First-principles data

## Pb2CGe [R3m, rhombohedral]
PET-MAD-S 1.6 (machine-learned potential) results
Hill shear modulus: 23.12 GPa
VRH Young's modulus: 60.71 GPa
elastic tensor component C11: 84.16 GPa
elastic tensor component C12: 37.11 GPa
elastic tensor component C13: 37.31 GPa
elastic tensor component C33: 95.54 GPa

## Ge3C [P2/m]
PET-OMat-S (machine-learned potential) results
Hill shear modulus: 45.01 GPa
VRH Young's modulus: 111.0 GPa
Hill-averaged Poisson ratio: 0.233
longitudinal sound speed in the polycrystalline material: 4.949 km/s
polycrystalline shear wave velocity: 2.921 km/s
Debye temperature from elastic constants: 367.1 K

## Pb2Zr2N3F3 [Pmmm, orthorhombic]
PET-MAD-S 1.6 (machine-learned potential) results
Hill shear modulus: 53.13 GPa
VRH Young's modulus: 139.6 GPa
Hill-averaged Poisson ratio: 0.314
longitudinal sound speed in the polycrystalline material: 5.052 km/s
polycrystalline shear wave velocity: 2.633 km/s
Debye temperature from elastic constants: 355.1 K

## VW4Ge3Si7 [Cm]
PET-OMat-S (machine-learned potential) results
Hill shear modulus: 141.3 GPa
VRH Young's modulus: 340.0 GPa

## CdHgMg2Se4 [Pmm2]
PET-OMAD-S (machine-learned potential) results
Hill shear modulus: 13.07 GPa
VRH Young's modulus: 35.94 GPa

## lithium gallium oxide [P41212, tetragonal]
DFT (PBEsol) results
Hill shear modulus: 39.63 GPa
VRH Young's modulus: 103.4 GPa
elastic tensor component C11: 119.5 GPa
elastic tensor component C12: 67.78 GPa
elastic tensor component C13: 68.21 GPa

## lanthanum arsenide [F-43m, cubic]
DFT (PBE) results
Hill shear modulus: 3.94 GPa
VRH Young's modulus: 11.46 GPa
energy relative to the rock-salt phase: 486.2 meV per atom

## Mg2TiSiO6 [R3, rhombohedral]
MACE-MPA-0 (machine-learned potential) results
Hill shear modulus: 94.07 GPa
VRH Young's modulus: 237.7 GPa
elastic tensor component C11: 348.4 GPa
elastic tensor component C12: 134.3 GPa
elastic tensor component C13: 72.90 GPa
elastic tensor component C33: 275.9 GPa

## ZnAuCu intermetallic [Imma, orthorhombic]
PET-MAD-S 1.6 (machine-learned potential) results
Hill shear modulus: 28.98 GPa
VRH Young's modulus: 80.07 GPa
Hill-averaged Poisson ratio: 0.382
longitudinal sound speed in the polycrystalline material: 3.611 km/s
polycrystalline shear wave velocity: 1.579 km/s
Debye temperature from elastic constants: 212.8 K

## Ta2NbSi6 [C222]
MACE-MPA-0 (machine-learned potential) results
Hill shear modulus: 154.3 GPa
VRH Young's modulus: 383.1 GPa

## MnFe2CoB2 (manganese iron cobalt boride) [Cm, monoclinic]
PET-OMat-S (machine-learned potential) results
Hill shear modulus: 124.1 GPa
VRH Young's modulus: 303.1 GPa
Hill-averaged Poisson ratio: 0.221
longitudinal sound speed in the polycrystalline material: 6.734 km/s
polycrystalline shear wave velocity: 4.029 km/s
Debye temperature from elastic constants: 639.3 K

## MoSeTe [P-6m2, hexagonal]
PBE+D3(BJ) results
Hill shear modulus: 41.14 GPa
VRH Young's modulus: 97.95 GPa
elastic tensor component C11: 160.8 GPa
elastic tensor component C12: 35.16 GPa
elastic tensor component C13: 14.93 GPa

## face-centered cubic titanium
EAM (force field) results
Hill shear modulus: 34.19 GPa
VRH Young's modulus: 91.99 GPa
elastic tensor component C11: 120.5 GPa
elastic tensor component C12: 88.34 GPa
elastic tensor component C44: 56.32 GPa
Hill-averaged Poisson ratio: 0.345
expt.: Ti (P63/mmc): shear modulus = 45 GPa (polycrystal, 298 K, commercial purity, grade 1, typical, torsion), Young's modulus = 115.7 GPa (293 K), Poisson's ratio = 0.34 (>99% purity)

## indium monotelluride [R3m, rhombohedral]
PET-OMat-S+D3(BJ) (machine-learned potential) results
Hill shear modulus: 13.03 GPa
VRH Young's modulus: 33.20 GPa
elastic tensor component C11: 50.78 GPa
elastic tensor component C12: 18.49 GPa
elastic tensor component C13: 12.89 GPa
elastic tensor component C33: 35.16 GPa

## ordered Ti0.5Hf0.5C [P63mc, hexagonal]
PET-OMat-S (machine-learned potential) results
Hill shear modulus: 42.47 GPa
VRH Young's modulus: 116.7 GPa
elastic tensor component C11: 224.5 GPa
elastic tensor component C12: 197.2 GPa
elastic tensor component C13: 100.5 GPa
elastic tensor component C33: 190.9 GPa

## Ta3Ge (tantalum germanide) [Pm-3n, cubic], in the unit cell of Ta3Sn
PET-OMAD-S (machine-learned potential) results
Hill shear modulus: 59.20 GPa
VRH Young's modulus: 155.3 GPa
elastic tensor component C11: 248.3 GPa
elastic tensor component C12: 82.28 GPa
elastic tensor component C44: 47.08 GPa

## K2PdC2 (potassium palladium carbide) [P-3m1, trigonal]
DFT (PBEsol) results
Hill shear modulus: 16.70 GPa
VRH Young's modulus: 43.68 GPa
elastic tensor component C11: 38.76 GPa
elastic tensor component C12: 17.33 GPa
elastic tensor component C13: 11.05 GPa

## silver(I) chloride [P63mc, hexagonal]
MACE-MPA-0+D3(BJ) (machine-learned potential) results
Hill shear modulus: 0.49 GPa
VRH Young's modulus: 1.46 GPa
elastic tensor component C11: 35.81 GPa
elastic tensor component C12: 35.13 GPa
elastic tensor component C13: 35.35 GPa
elastic tensor component C33: 39.48 GPa
expt.: AgCl (Fm-3m): Young's modulus = 20 GPa; AgCl (rock salt, Fm-3m): shear modulus = 8.1 GPa (300 K, Hill average of single-crystal constants, ultrasonic pulse)

## ordered K0.5Rb0.5H [P4/mmm, tetragonal]
PET-OMat-S (machine-learned potential) results
Hill shear modulus: 7.88 GPa
VRH Young's modulus: 19.97 GPa
elastic tensor component C11: 50.81 GPa
elastic tensor component C12: -4.24 GPa
elastic tensor component C13: -3.80 GPa
elastic tensor component C33: 50.34 GPa

## NaLaHf2O6 (sodium lanthanum hafnium oxide) [Cmmm, orthorhombic]
DFT (PBE) results
Hill shear modulus: 93.35 GPa
VRH Young's modulus: 231.9 GPa
Hill-averaged Poisson ratio: 0.242
longitudinal sound speed in the polycrystalline material: 6.064 km/s
polycrystalline shear wave velocity: 3.537 km/s

## CoCu intermetallic [P-6m2, hexagonal]
PET-OMat-S (machine-learned potential) results
Hill shear modulus: 65.52 GPa
VRH Young's modulus: 174.3 GPa
elastic tensor component C11: 290.4 GPa
elastic tensor component C12: 158.8 GPa
elastic tensor component C13: 88.57 GPa
elastic tensor component C33: 294.9 GPa

## WGeO4 [Pmn21]
CHGNet 0.3.0 (machine-learned potential) results
remark: doubtful: it relaxed to a cell whose proportions differ from the given one's by over 8%
Hill shear modulus: 51.16 GPa
VRH Young's modulus: 138.2 GPa
Hill-averaged Poisson ratio: 0.350
longitudinal sound speed in the polycrystalline material: 5.278 km/s
polycrystalline shear wave velocity: 2.533 km/s
Debye temperature from elastic constants: 379.9 K

## Hf4Si3Ge [P2/m]
PET-OMat-S (machine-learned potential) results
Hill shear modulus: 40.01 GPa
VRH Young's modulus: 107.9 GPa

## ordered Ge0.2Si0.8C [R3m, rhombohedral]
SevenNet-0 (machine-learned potential) results
Hill shear modulus: 115.8 GPa
VRH Young's modulus: 291.7 GPa
elastic tensor component C11: 386.6 GPa
elastic tensor component C12: 127.4 GPa
elastic tensor component C13: 94.38 GPa
elastic tensor component C33: 410.8 GPa